Calculated properties

Compound  Symmetry  Case  Theory  VBM depth below vacuum [eV]
In$_{3}$P$_{2}$As (100) surface  Pmn2$_{1}$, orthorhombic  8.4 Å film  DFT-HSE06  5.5
MgTl$_{2}$SiSe$_{4}$ (100) surface  I$\bar{4}$2m, tetragonal  7.9 Å film  AM05  5.7